With RPBE, we obtain for the (001) surface of Nd4Ni2PbSb3 (Pmm2) a RPBE energy barrier for dissociative chemisorption of H2(g) of 0.36 eV, a H2 dissociation TS energy (RPBE) of 0.36 eV and a RPBE dissociative adsorption energy of H2 (adjacent fragments) of 0.04 eV.
Calculations on the Ni2ZrSi2 (103) surface (#139) with RPBE (remark: on (103), nearest to Ni) yield a RPBE energy barrier for dissociative chemisorption of H2(g) of 0.24 eV, a ΔE‡(H2* dissociation, RPBE) of 0.40 eV, a H2 dissociation TS energy (RPBE) of 0.24 eV and a RPBE dissociative adsorption energy of H2 (adjacent fragments) of -0.04 eV.
Calculations on the TaGeSb (001) surface (#129) with RPBE yield a RPBE energy barrier for dissociative chemisorption of H2(g) of 1.00 eV, a H2 dissociation TS energy (RPBE) of 1.00 eV and a RPBE dissociative adsorption energy of H2 (adjacent fragments) of 0.72 eV.
With RPBE, we obtain for the L10 ZnPd (101) surface (#123) (remark: on (101), nearest to Pd) a RPBE energy barrier for dissociative chemisorption of H2(g) of 0.51 eV, a H2 dissociation TS energy (RPBE) of 0.51 eV and a RPBE dissociative adsorption energy of H2 (adjacent fragments) of -0.14 eV.
With RPBE, we obtain for the AlRh2Mg2 (001) surface (#139) (remark: on (001), nearest to Mg) a RPBE energy barrier for dissociative chemisorption of H2(g) of 1.10 eV and a H2 dissociation TS energy (RPBE) of 1.10 eV.